DFT results

At the r²SCAN+U level, orthorhombic lanthanum chromite shows an average atomic basin volume of lanthanum from Bader analysis of 17.2 Å3, an average atomic basin volume of chromium from Bader analysis of 7.3 Å3 and an average atomic basin volume of oxygen from Bader analysis of 11.5 Å3.

According to r²SCAN+rVV10, La3SbSe2 in P-3m1 has a L* (CIELAB colour) of 57, a CIE a* of 0.00, a b* value of -2 and a C*_ab of 2.